Computed values

Crystal & Symmetry & System & Theory & Remark & Surface energy [J/m²] \\
\hline
Au5Zn4Al & P4/mmm & (110) surface, 6.7 Å film & PET-MAD-S 1.6 (machine-learned potential) & - & 0.83 \\
Ca$_4$NPd$_2$(100) slab & I4/mmm & d$_{slab}$ = 9.3 Å & HSE06 & doubtful: it includes the strain energy of another functional's geometry & 0.61 \\
Cu$_2$S$_3$SeSiZn(010) slab & Cm & d$_{slab}$ = 7.4 Å & HSE06 & - & 0.47 \\
C$_2$NTi$_3$(010) slab & Immm & d$_{slab}$ = 8.5 Å & LDA & doubtful: it includes the strain energy of another functional's geometry & 1.91 \\
Br$_6$CdInTl(11$\bar{2}$0) slab & P312 & d$_{slab}$ = 10.5 Å & PET-OMAD-S (machine-learned potential) & - & 0.13 \\
LiSe$_4$TiV(010) slab & Cm & d$_{slab}$ = 3.5 Å & HSE06 & doubtful: it includes the strain energy of another functional's geometry & 0.25 \\
MgHg4STe4 & I-4m2 & (100) surface, 6.8 Å film & SG4 & doubtful: it includes the strain energy of another functional's geometry & 0.19 \\
BiBrCa$_4$Te$_2$(100) slab & I4/mmm & d$_{slab}$ = 15.7 Å & HISS+SOC & doubtful: it includes the strain energy of another functional's geometry & 0.34 \\
Cd$_5$S$_3$Te$_2$(11$\bar{2}$0) slab & R3m & d$_{slab}$ = 8.6 Å & Stillinger-Weber (force field) & - & 0.69 \\
IrNiO$_6$Sr$_2$(100) slab & I4/m & d$_{slab}$ = 10.9 Å & r²SCAN & doubtful & 1.52 \\
AgLiO$_4$S(100) slab & I$\bar{4}$ & d$_{slab}$ = 12.7 Å & WC & doubtful: it includes the strain energy of another functional's geometry & 0.39 \\
C$_3$PZr$_4$(11$\bar{2}$0) slab & R$\bar{3}$m & d$_{slab}$ = 6.7 Å & GGA-PBEsol & - & 2.82 \\
Rh2Pd & P-3m1 & (0001) surface, 13.2 Å film & HISS+SOC & doubtful: it includes the strain energy of another functional's geometry & 2.45 \\
BrClPb(001) slab & Pnma & d$_{slab}$ = 13.7 Å & PET-OMAD-S (machine-learned potential) & doubtful: the cell, or its vacuum, may be too small for this result & 0.16 \\
Au$_2$MgSn(110) slab & Fm$\bar{3}$m & d$_{slab}$ = 4.8 Å & GGA-PBEsol & - & 0.66 \\
AcCsTe$_2$(11$\bar{2}$0) slab & R$\bar{3}$m & d$_{slab}$ = 4.8 Å & PET-OMat-S (machine-learned potential) & - & 0.29 \\
InAlBSb3 & Imm2 & (010) surface, 6.2 Å film & r²SCAN+D3(BJ) & - & 0.70 \\
BaAg5Zn2 & Immm & (010) surface, 11.4 Å film & GGA-PBEsol & - & 0.86 \\
BCCuY(100) slab & P4/nmm & d$_{slab}$ = 8.9 Å & r²SCAN+rVV10 & doubtful: it includes the strain energy of another functional's geometry & 2.30 \\
RhNi4Cu4 & I4/mmm & (110) surface, 10.7 Å film & r²SCAN & - & 1.98 \\
AlPt$_5$(100) slab & C2/m & d$_{slab}$ = 17.2 Å & GGA-PBEsol & - & 1.90 \\
Ca$_3$InN$_3$(001) slab & Cmcm & d$_{slab}$ = 7.5 Å & HSE06 & - & 0.62 \\
N$_3$WY(100) slab & Ama2 & d$_{slab}$ = 5.6 Å & MACE-MPA-0 (machine-learned potential) & - & 1.35 \\
BCaCo$_2$P(100) slab & I4mm & d$_{slab}$ = 5.4 Å & GGA-PBEsol & - & 2.06 \\
AlPb$_2$Ti$_5$(101) slab & I4/mcm & d$_{slab}$ = 11.6 Å & r²SCAN & - & 1.62 \\
Y2MnAsO8 & I-4m2 & (100) surface, 10.6 Å film & PET-OMat-S (machine-learned potential) & - & 0.48 \\
CaIn$_7$Ir$_2$(100) slab & I4/mmm & d$_{slab}$ = 9.1 Å & r²SCAN+SOC & doubtful: it includes the strain energy of another functional's geometry & 0.89 \\
As$_2$Au$_2$BaCa(11$\bar{2}$0) slab & P$\bar{3}$m1 & d$_{slab}$ = 11.1 Å & r²SCAN & doubtful: it includes the strain energy of another functional's geometry & 0.80 \\
Si$_4$TiZr(100) slab & Pmma & d$_{slab}$ = 10.8 Å & GGA-PBEsol & - & 1.73 \\
ZrCuSi & Pnma & (001) surface, 10.8 Å film & GGA-PBEsol & - & 2.51 \\
Ge$_2$SiSn$_2$(110) slab & C2/m & d$_{slab}$ = 9.7 Å & r²SCAN & - & 0.54 \\
AuCa$_2$Pt(010) slab & Amm2 & d$_{slab}$ = 7.8 Å & LDA & doubtful: it includes the strain energy of another functional's geometry & 1.02 \\